The reaction Al(SCH3)* + F* + CH3SH(g) → Al(SCH3)2* + HF(g) at a top Al atom (originally bonded to 5 F) on α-AlF3(01-12), five-coordinated site (surface unit cell of 1.92 nm²) was studied in RPBE//r²SCAN+rVV10 (remark: not checked against measurements; a state may be metastable), where its ΔE_rxn for the ligand-uptake step equals 1.59 eV. The reaction Al(Me2amd)2* + H(Me2amd)(g) → Al(Me2amd)3* + H* (on O) (Me2amd = N,N'-dimethylacetamidinate) at a top Al atom (originally bonded to 3 O) on bare (0001) surface of α-Al2O3 (surface unit cell of 1.37 nm²) was studied in RPBE//r²SCAN+rVV10 (remark: not checked against measurements; a state may be metastable), where its ΔE_rxn for the ligand-uptake step equals 2.00 eV. Within ωB97M-V//r²SCAN+rVV10, the reaction Ga* + F* + HI(g) → GaI* + HF(g) at a top Ga atom (originally bonded to 3 F and 2 O) on surface-fluorinated β-Ga2O3(010), 11.6 F nm⁻² (surface unit cell of 1.37 nm²) (remark: not checked against measurements; the surface is metastable, as it has a lower form) is found to have a ΔE_rxn for the ligand-uptake step of -0.72 eV. Within ωB97M-V//r²SCAN+rVV10, the reaction Al* + F* + HCOOH(g) → Al(HCOO)* + HF(g) at a top Al atom (originally bonded to 4 F and 2 O) on amorphous form of AlOF (rebuilt surface geometry, in-plane cell area 1.39 nm²) (remark: not checked against measurements; one site of one small amorphous model) is found to have a ΔE_rxn for the ligand-uptake step of -0.84 eV. Within RPBE//r²SCAN+rVV10, the reaction Hf* + F* + HCOOH(g) → Hf(HCOO)* + HF(g) at a top Hf atom (originally bonded to 5 F and 1 O) on amorphous HfO2 with 6.7 F per nm² (1.19 nm² cell) (remark: not checked against measurements; one patch of a glass that a learned potential made; the surface is metastable, as it has a lower form) is found to have a ΔE_rxn for the ligand-uptake step of 0.22 eV. The reaction Hf(acac)* + F* + Sn(acac)2(g) → Hf(acac)2* + SnF(acac)(g) at a top Hf atom (originally bonded to already come out onto the surface, 6.3 Å from its site, and has 6 F) on F-covered monoclinic HfO2(-111), 18.3 F atoms/nm² (rebuilt surface geometry, in-plane cell area 1.31 nm²) was studied in r²SCAN+rVV10 (remark: not checked against measurements; the surface has many rebuilt forms, and lower ones may exist; the surface is metastable, as it has a lower form), where its ΔE_rxn for the ligand-uptake step equals -0.99 eV. Within r²SCAN+rVV10, the reaction Hf(acac)2* + F* + Sn(acac)2(g) → Hf(acac)3* + SnF(acac)(g) at the added Hf atom (originally bonded to 6 F) on HfF4(100) with an extra HfF4 formula unit (surface unit cell of 1.52 nm²) (remark: not checked against measurements; a state may be metastable; crowded by its periodic images) is found to have a ΔE_rxn for the ligand-uptake step of -0.54 eV. Within ωB97M-V//r²SCAN+rVV10, the reaction Zn* + F* + C2H6(g) → Zn(C2H5)* + HF(g) at a top Zn atom (originally bonded to 4 F and 1 O) on (10-10) surface of fluorinated wurtzite-type ZnO, 11.9 F atoms/nm² (surface unit cell of 1.34 nm²) (remark: not checked against measurements; the surface is metastable, as it has a lower form) is found to have a ΔE_rxn for the ligand-uptake step of 1.62 eV. Within rev-vdW-DF2//r²SCAN+rVV10, the reaction GaCl2* + F* + SiCl4(g) → GaCl3* + SiFCl3(g) at a top Ga atom (originally bonded to 6 F) on sixfold-coordinated site on GaF3(01-12) (surface unit cell of 2.01 nm²) (remark: not checked against measurements; a state may be metastable) is found to have a ΔE_rxn for the ligand-uptake step of 0.02 eV. The reaction TiCl2* + F* + SiCl4(g) → TiCl3* + SiFCl3(g) at a top Ti atom (originally bonded to 4 O and 2 F) on fluorinated anatase TiO2(101), with 10.3 F per nm² (1.16 nm² cell) was studied in RPBE//r²SCAN+rVV10 (remark: not checked against measurements; a state may be metastable), where its ΔE_rxn for the ligand-uptake step equals 0.46 eV. Within r²SCAN+rVV10, the reaction Hf* + F* + CH3SH(g) → Hf(SCH3)* + HF(g) at a top Hf atom (originally bonded to 6 F) on HfF4(100) slab (surface unit cell of 1.52 nm²) (remark: not checked against measurements) is found to have a ΔE_rxn for the ligand-uptake step of 0.58 eV. Within RPBE//r²SCAN+rVV10, the reaction In(OCH3)2* + F* + Si(CH3)3(OCH3)(g) → In(OCH3)3* + SiF(CH3)3(g) at a top In atom (originally bonded to 3 O and 3 F) on bixbyite-structure In2O3(111) fluorinated to 3.4 F per nm² (surface unit cell of 1.78 nm²) (remark: not checked against measurements) is found to have a ΔE_rxn for the ligand-uptake step of -0.14 eV. Within rev-vdW-DF2//r²SCAN+rVV10, the reaction Zr* + F* + HCOOH(g) → Zr(HCOO)* + HF(g) at a top Zr atom (originally bonded to 6 F) on β-ZrF4(100) (1.54 nm² cell) (remark: not checked against measurements) is found to have a ΔE_rxn for the ligand-uptake step of -0.33 eV.